{"compound": "triclinic Li2PdCr2O8", "space_group": "P-1, no. 2", "method": "r2SCAN meta-GGA", "ΔEf [eV/atom]": -1.8}
{"compound": "Li2GdAlS4", "space_group": "I-42m", "method": "r2SCAN meta-GGA", "ΔEf [eV/atom]": -1.7}
{"compound": "monoclinic Ra2SiO4", "space_group": "C2/m, no. 12", "method": "r2SCAN meta-GGA", "ΔEf [eV/atom]": -3.1}
{"compound": "orthorhombic Zr2Pt2AlSb", "space_group": "Pmn2_1, no. 31", "method": "HSE06 hybrid DFT", "computed energy band gap [eV]": 1.3}
{"compound": "monoclinic MgCoF6", "space_group": "P2_1/c, no. 14", "method": "r²SCAN+U", "remark": "the magnetic order is undecided", "maximum local moment m_max [μ_B]": 0.88, "μ_0M_s [T]": 0.13, "E(lowest non-FM order) − E(FM) [meV per magnetic atom]": 0.0}
{"compound": "tetragonal RbKO", "space_group": "P4/nmm, no. 129", "system": "gap: HSE06, wavelength: 589, thickness: 500", "method": "r2SCAN meta-GGA", "computed Kane energy parameter of the lowest vertical band-to-band transition [eV]": 0.00}
{"compound": "tetragonal Ti2Ag", "space_group": "I4/mmm, no. 139", "method": "r2SCAN meta-GGA", "mass density [g/cc]": 6.60, "E_hull (compound itself excluded from the hull) [meV atom⁻¹]": -7, "E_coh [eV/atom]": 4.12, "total density of states (TDOS) at EF [per eV per atom]": 0.54}
{"compound": "tetragonal SrHgF4", "space_group": "I4_1/amd, no. 141", "method": "r²SCAN+rVV10", "elastic shear modulus [GPa]": 15, "elastic modulus (E) [GPa]": 44}